Calculated properties

SOGGA predicts that Cu substituting for Pd (Cu_{Pd}) (site 4 of 4) in tetragonal YPd9In2 (space group P4/mmm) (1 in 18) has a density of states within about 0.4 eV of the Fermi level of 0.638 states/eV per atom. DFT (PBEsol) gives rhombohedral RbIrTe2 (space group R-3m) a computed band gap of 0.78 eV. SevenNet-0 (machine-learned potential) gives the (100) surface of tetragonal ordered Zr0.25Ti0.75N (space group I4/mmm) (10.8 Å film) a surface energy of 1.38 J/m2. DD-r²SCANH gives neutral C on the N site (C_{N}) in monoclinic AgNCO (space group P21/m) (32-atom cell) (remark: doubtful) a computed widest gap near the Fermi level of 2.428 eV. DFT (PBEsol) gives Ba3Ti2O6 (space group I4/mmm) a density of states within about 0.4 eV of the Fermi level of 0.435 states/eV per atom, a shear modulus (Hill average) of 54.70 GPa, a Young's modulus (Hill average) of 140.6 GPa, an elastic constant C11 of 204.6 GPa, an elastic constant C12 of 105.4 GPa and an elastic constant C13 of 61.92 GPa. optPBE-vdW predicts that Sn substituting for Hf (Sn_{Hf}) in rhombohedral HfZr2S6 (space group R-3) (1 in 4) has a computed widest gap near the Fermi level of 0.665 eV and a computed gap between filled and empty levels of 0.665 eV. HSE06 hybrid DFT gives a neutral Pb vacancy defect (Vac_{Pb}) (site 2 of 4) in tetragonal Pb7SeTe6 (space group I4/mmm) (28-atom cell) a computed widest gap near the Fermi level of 0.816 eV and a computed gap between filled and empty levels of 0.816 eV. HSE06 hybrid DFT predicts that SrBeAsH (space group P3m1) has a computed smallest direct gap of 3.081 eV. PET-OMat-S (machine-learned potential) gives the (110) surface of tetragonal PtAu4Ag4 (space group I4/mmm) (12.1 Å film) a surface energy of 0.83 J/m2. DFT (PBEsol) gives the (100) surface of tetragonal MoPd3 (space group I4/mmm) (7.7 Å film) a computed band gap of 0.00 eV. r2SCAN meta-GGA predicts that Au substituting for Co (Au_{Co}) (site 3 of 4) in monoclinic Ta2Nb2RuCo7 (space group C2/m) (1 in 21) has a density of states within about 0.4 eV of the Fermi level of 1.359 states/eV per atom. r2SCAN meta-GGA gives a neutral La vacancy (next to 5 Ge and 2 Pd) in La3PdGe3 (space group Imm2) (35-atom cell) a density of states within about 0.4 eV of the Fermi level of 0.646 states/eV per atom.